Simulation summary

r2SCAN with HSE06 band edges predicts that a missing O atom in Ti<sub>2</sub>O<sub>9</sub>P<sub>2</sub> (P-1, triclinic) (Wyckoff position 2i (0.13, 0.78, 0.98), at the chemical potential limit that most favours the defect) has a formation energy in the +2 charge state with the Fermi level at the valence band maximum of -4.61 eV and a formation energy in the +1 charge state with the Fermi level at the valence band maximum of -1.44 eV. r2SCAN with HSE06 band edges gives an Y atom occupying a Ba lattice site in Ti<sub>2</sub>BaF<sub>10</sub> (C2/c, monoclinic) (in the growth environment that most promotes this defect) (remark: further charges may be stable) a formation energy in the 0 charge state with the Fermi level at the valence band maximum of 0.79 eV. r2SCAN with HSE06 band edges gives an Al atom occupying a Hf lattice site in ordered CaHf<sub>0.5</sub>Zr<sub>0.5</sub>O<sub>3</sub> (P2<sub>1</sub>/c, monoclinic) (in the growth environment that most promotes this defect) a formation energy in the 0 charge state with the Fermi level at the valence band maximum of 1.96 eV and a formation energy in the -1 charge state with the Fermi level at the valence band maximum of 3.11 eV. r2SCAN+rVV10 with HSE06 band edges gives interstitial Ba in Ba4Bi2O (I4mm) (in the growth that favours it most) (remark: further charges may be stable) a formation energy in the +2 charge state with the Fermi level at the valence band maximum of -0.66 eV. r2SCAN with HSE06 band edges predicts that interstitial In in corundum-type In<sub>2</sub>O<sub>3</sub> (R-3c, rhombohedral) (in the growth environment that most promotes this defect) (remark: further charges may be stable) has a formation energy in the +1 charge state with the Fermi level at the valence band maximum of -0.09 eV. r2SCAN with HSE06 band edges predicts that a N atom occupying an O lattice site in BiY<sub>3</sub>O<sub>3</sub> (C2/m, monoclinic) (Wyckoff position 4i (0.34, 0, 0.99), at the chemical potential limit that most favours the defect) (remark: further charges may be stable; Its formation energy is below zero at every Fermi level, so either the crystal takes up this defect in bulk, or a competing phase that would limit it isn't listed) has a formation energy in the -1 charge state with the Fermi level at the valence band maximum of -0.15 eV. r2SCAN with HSE06 band edges predicts that interstitial Nb in NbLuO<sub>4</sub> (P2/c, monoclinic) (in the growth environment that most promotes this defect) has a formation energy in the -1 charge state with the Fermi level at the valence band maximum of 7.45 eV. r2SCAN with HSE06 band edges gives interstitial Rb in Rb<sub>2</sub>CdSe<sub>2</sub>O<sub>6</sub> (R-3m, rhombohedral) (in the growth environment that most promotes this defect) (remark: further charges may be stable) a formation energy in the +1 charge state with the Fermi level at the valence band maximum of -0.02 eV. r2SCAN with HSE06 band edges gives Co on Y's site in Y2(CO3)3 (I213) (in the growth that favours it most) (remark: further charges may be stable) a formation energy in the +3 charge state with the Fermi level at the valence band maximum of -1.42 eV, a formation energy in the +2 charge state with the Fermi level at the valence band maximum of -1.24 eV and a formation energy in the +1 charge state with the Fermi level at the valence band maximum of -0.36 eV. r2SCAN with HSE06 band edges predicts that Ta on Zr's site in ZrO2 (Pca21) (in the growth that favours it most) has a formation energy in the 0 charge state with the Fermi level at the valence band maximum of 0.82 eV. r2SCAN with HSE06 band edges predicts that a missing Y atom in Ta<sub>3</sub>YN<sub>6</sub> (P2<sub>1</sub>/m, monoclinic) (reservoirs: phases into which the host would decompose) has a formation energy in the +1 charge state with the Fermi level at the valence band maximum of 2.75 eV. r2SCAN with HSE06 band edges predicts that interstitial W in W<sub>2</sub>O<sub>11</sub>P<sub>2</sub> (Pnma, orthorhombic) (in the growth environment that most promotes this defect) has a formation energy in the +4 charge state with the Fermi level at the valence band maximum of -8.02 eV and a formation energy in the +3 charge state with the Fermi level at the valence band maximum of -5.30 eV. r2SCAN with HSE06 band edges predicts that Ca on the Mg site in diopside (MgCaSi<sub>2</sub>O<sub>6</sub>) (in the growth environment that most promotes this defect) has a formation energy in the 0 charge state with the Fermi level at the valence band maximum of 0.79 eV. r2SCAN with HSE06 band edges predicts that interstitial O in Mo<sub>3</sub>Y<sub>2</sub>O<sub>12</sub> (Pba2, orthorhombic) (in the growth environment that most promotes this defect) has a formation energy in the +2 charge state with the Fermi level at the valence band maximum of 0.33 eV and a formation energy in the +1 charge state with the Fermi level at the valence band maximum of 0.84 eV. r2SCAN with HSE06 band edges gives O on the Se site in Tb<sub>3</sub>ONSe<sub>2</sub> (C2/m, monoclinic) (Wyckoff position 4i (0.21, 0, 0.15), at the chemical potential limit that most favours the defect) a formation energy in the +1 charge state with the Fermi level at the valence band maximum of 1.40 eV and a formation energy in the 0 charge state with the Fermi level at the valence band maximum of 1.47 eV. r2SCAN with HSE06 band edges predicts that a C atom occupying an O lattice site in bodieite (Bi<sub>2</sub>SO<sub>10</sub>Te<sub>2</sub>) (8f position, fractional coordinates 0.2, 0.39, 0.01, synthesis conditions most favouring the defect) (remark: further charges may be stable) has a formation energy in the +2 charge state with the Fermi level at the valence band maximum of -0.38 eV. r2SCAN with HSE06 band edges gives a W atom occupying a Sb lattice site in PbSb2O6-type CaSb<sub>2</sub>O<sub>6</sub> (P-31m, trigonal) (in the growth environment that most promotes this defect) a formation energy in the +1 charge state with the Fermi level at the valence band maximum of -2.17 eV, a formation energy in the 0 charge state with the Fermi level at the valence band maximum of 1.67 eV and a formation energy in the -1 charge state with the Fermi level at the valence band maximum of 6.54 eV. r2SCAN with HSE06 band edges gives W on Mn's site in AgMnO4 (P21/c) (in equilibrium with the phases into which the crystal would decompose) a formation energy in the +1 charge state with the Fermi level at the valence band maximum of 1.75 eV, a formation energy in the 0 charge state with the Fermi level at the valence band maximum of 1.02 eV and a formation energy in the -1 charge state with the Fermi level at the valence band maximum of 1.17 eV. r2SCAN with HSE06 band edges gives Ba on Au's site in BaSr4Au2O8 (I4/mmm) (in the growth that favours it most) (remark: further charges may be stable) a formation energy in the 0 charge state with the Fermi level at the valence band maximum of 3.86 eV and a formation energy in the -1 charge state with the Fermi level at the valence band maximum of 5.25 eV. r2SCAN with HSE06 band edges gives a Sb atom occupying a Ge lattice site in ordered Ge<sub>0.25</sub>Si<sub>0.75</sub>O<sub>2</sub> (P3<sub>2</sub>21, trigonal) (in the growth environment that most promotes this defect) a formation energy in the +1 charge state with the Fermi level at the valence band maximum of -1.56 eV, a formation energy in the 0 charge state with the Fermi level at the valence band maximum of 2.12 eV and a formation energy in the -1 charge state with the Fermi level at the valence band maximum of 6.55 eV. r2SCAN+rVV10 with HSE06 band edges gives a Cl atom occupying an O lattice site in SnO (Pmn2<sub>1</sub>, orthorhombic) (in the growth environment that most promotes this defect) (remark: further charges may be stable) a formation energy in the +1 charge state with the Fermi level at the valence band maximum of -0.04 eV. r2SCAN with HSE06 band edges predicts that interstitial Zn in ordered Cd<sub>0.5</sub>Zn<sub>0.5</sub>O (Pna2<sub>1</sub>, orthorhombic) (in the growth environment that most promotes this defect) (remark: further charges may be stable) has a formation energy in the +1 charge state with the Fermi level at the valence band maximum of -0.19 eV. r2SCAN with HSE06 band edges gives Mg on the vanadium site in V<sub>2</sub>Mg<sub>2</sub>O<sub>7</sub> (P-1, triclinic) (Wyckoff position 2i (0.36, 0.29, 0.86), at the chemical potential limit that most favours the defect) a formation energy in the +1 charge state with the Fermi level at the valence band maximum of 3.69 eV, a formation energy in the 0 charge state with the Fermi level at the valence band maximum of 5.25 eV, a formation energy in the -1 charge state with the Fermi level at the valence band maximum of 7.52 eV, a formation energy in the -2 charge state with the Fermi level at the valence band maximum of 9.97 eV and a formation energy in the -3 charge state with the Fermi level at the valence band maximum of 13.27 eV. r2SCAN with HSE06 band edges predicts that O on the N site in Hf<sub>3</sub>O<sub>3</sub>N<sub>2</sub> (Cmcm, orthorhombic) (in the growth environment that most promotes this defect) (remark: further charges may be stable) has a formation energy in the +1 charge state with the Fermi level at the valence band maximum of -2.53 eV.